Within BLYP, tetragonal InAu₇Ge₂ (I4/mmm) is found to have a density of states within about 0.4 eV of the Fermi energy of 0.363 states/eV per atom.